{"compound": "InGa5TeSe5", "system": "sheet", "method": "SOGGA", "remark": "doubtful", "electron affinity [eV]": 3.97}